Simulation summary

[HSE06] monoclinic Bi1 Lu2 O8 Sb1 in C2, No. 5: calculated band gap = 2.6 eV
[HSE06] orthorhombic Ge2 P3 Pb1 W6 in Cmm2, No. 35: calculated band gap = 0.0 eV
[PET-OMAD-S (machine-learned potential)] CaRu2Al3 in P4/mmm (remark: without LO-TO splitting): highest optical phonon frequency at Γ = 394 1/cm
[DD-r2SCANH] rhombohedral Cl6 Na2 Pb1 Sr1 in R3, No. 146, keeping the Na2SrPbBr6 lattice: calculated E_g (direct) = 7.295 eV
[r2SCAN] monoclinic ordered Sn0.5Si0.5 in Cm, No. 8: unit-cell edge length a = 7.376 Å, length of lattice vector b = 12.63 Å, c = 4.253 Å, calculated density = 4.516 g/cc, average nearest-neighbour interatomic distance = 2.480 Å, mean interatomic distance between silicon and its 4 nearest neighbouring atoms = 2.523 Å
[r2SCAN] orthorhombic CrB, applied [001]–[010] shear of +2.25%: near-Fermi-level density of states (DOS, window half-width ≈ 0.2 eV) = 0.605 states/eV per atom, avg. Fermi velocity v_F = 3.606 10⁵ m/s, E_strained − E_unstrained = 3.066 meV atom⁻¹, stress in shear = 5.364 GPa
[HISS] orthorhombic Fe3 Hf1 Ru3 Si3 Zr2 in Imm2, No. 44: calculated band gap = 2.2 eV
[PET-OMat-S (machine-learned potential)] orthorhombic Mo5 Ta1 in Cmmm, No. 65: cell volume per atom = 16 Å³/atom
[PBEsol+DMFT] 1T-TiSe2, ε_[11-20] = +2.4%, uniaxial: largest lasting magnetic moment of any d shell in the paramagnetic regime = 0.000 μ_B, largest instantaneous d-shell moment m_inst = 1.466 μ_B, quasiparticle mass enhancement = 1.095
[optB88-vdW] Rb2K2Sr3CaAs4 in Fmm2: calculated band gap = 0.8 eV
[PBEsol] tetragonal Li4 N2 Sr1 in I4_1/amd, No. 141: direction-averaged hole mass m_h (harmonic mean) = 4.303 m0, Hill-averaged shear modulus G_H = 30.12 GPa, Hill-averaged Young's modulus = 76.76 GPa, C11 = 131.9 GPa, C12 = 10.59 GPa
[PBEsol] orthorhombic B2 C2 Ca1 in Pnnm, No. 58: elastic Debye temperature θ_D = 944.3 K
[PBEsol] MgCuAgHfTe4 in I-4: bulk elastic modulus = 48 GPa
[AM05] Cs2Sb2STe2Se in P1, on the lattice of Rb2Sb2STe2Se: calculated E_g (direct) = 1.265 eV
[PBEsol] tetragonal ordered BaZr0.5Ti0.5N2 in P4mm, No. 99: elastic Debye temperature θ_D = 360.9 K
[PBEsol] monoclinic Hf1 Ni6 Sc3 Zr2 in C2/m, No. 12: bulk elastic modulus = 138 GPa